Computed values

transition-state theory on optB88-vdW//r2SCAN+rVV10 gives the reaction [C4H10O2Si]H* + HfCp(NMe2)3 → [C4H10O2Si]Hf(C5H5)(NMe2)2* + HNMe2 (HfCp(NMe2)3 = (cyclopentadienyl)tris(dimethylamido)hafnium) at a full inhibitor layer of butyltrihydroxysilane (bound by Si(nBu)(OH)3 + H* → SiC4H11O2* + H2O; 2.8 per nm²), less one molecule per cell, on amorphous SiO2 with 4.1 OH/nm² (1.45 nm² slab cell, gas phase at 10 Pa) (remark: not checked against measurements; one patch of a glass that a learned potential made; the slab has a lower form; with estimated vibrations) a common logarithm of the net per-site reaction rate in s⁻¹ at 150 °C, competition from other reactions ignored of 4.1, a common logarithm of the net per-site reaction rate in s⁻¹ at 250 °C, competition from other reactions ignored of 4.1 and a common logarithm of the net per-site reaction rate in s⁻¹ at 350 °C, competition from other reactions ignored of 4.0.
transition-state theory on r2SCAN+rVV10 predicts that the reaction HfCl4 → HfCl3* + Cl* on clean (0001) surface of cobalt (0.84 nm² slab cell, gas phase at 10 Pa) (remark: this method missed its lab check on sticking probabilities; the product can fall back, so it assumes a further step that takes 1 s) has a common logarithm of the net per-site reaction rate in s⁻¹ at 150 °C, competition from other reactions ignored of 0.8, a common logarithm of the net per-site reaction rate in s⁻¹ at 250 °C, competition from other reactions ignored of 0.7, a common logarithm of the net per-site reaction rate in s⁻¹ at 350 °C, competition from other reactions ignored of 0.7 and a common logarithm of the net per-site reaction rate in s⁻¹ at 450 °C, competition from other reactions ignored of 0.6.